First-principles data

crystal, symmetry, method, formation energy per atom [eV atom⁻¹]
β-NaFeO2-type LiInS2, -, r2SCAN+rVV10, -1.1
Re25Ga4, I-43m, r2SCAN, 0.0
Zn16Sn7TeO32, C2/m, r2SCANh, -1.7
Na3Pd4Ge4, I-43m, r2SCAN, -0.4